First-principles data

Task: estimate the PBEsol result for Y3Sc2Ga2N7 (R-3m, no. 166) (remark: doubtful).
Answer: average high-frequency dielectric constant 10.57, orientation-averaged phonon thermal conductivity at room temperature 4.196 W/m·K, phonon thermal conductivity perpendicular to the c-axis at room temperature 4.674 W/m·K, lattice thermal conductivity parallel to c (300 K) 3.240 W/m·K, average lattice thermal conductivity of the isotopically pure crystal at room temperature 4.201 W/m·K and directionally averaged long-wavelength refractive index 3.251

Task: estimate the r²SCAN+D3(BJ)-ATM result for NaBC (P63/mmc) (-3% biaxial strain in the (0001) plane) (remark: doubtful).
Answer: average high-frequency dielectric constant 7.586 and directionally averaged long-wavelength refractive index 2.754

Task: estimate the PBEsol result for Mg2Zn2STeSe2 (Pmm2, no. 25) (remark: doubtful).
Answer: average high-frequency dielectric constant 6.179 and directionally averaged long-wavelength refractive index 2.486

Task: estimate the AM05 result for SrO2 (Cmcm, no. 63) ((001) in-plane biaxial strain of -1%).
Answer: average high-frequency dielectric constant 2.839 and directionally averaged long-wavelength refractive index 1.685